Simulation summary

## AlAsO4 (space group Cmmm), (100) surface, 12.0 Å film
MACE-MPA-0 (machine-learned potential) results
surface energy: 1.7 J/m²

## Bi2AsTe (space group R-3m, no. 166)
DFT (PBEsol) results
volume: 29 Å³ per atom

## Ni3InAl2 (space group P4/mmm, no. 123)
DFT (r2SCAN) results
density of states within about 0.2 eV of the Fermi level: 0.356 states/eV per atom

## MgZrSb, (001) thin film, ~7 Å thick, indexed on the ordered crystal's axes
DFT (r2SCAN) results
work function: 3.5 eV